Computed values

* ScGeSbTe4, 2D slab: HSE06 hybrid DFT (remark: doubtful: the step to a band edge, which was taken from another method's bands, may not hold here) calculated energy gap 0.6 eV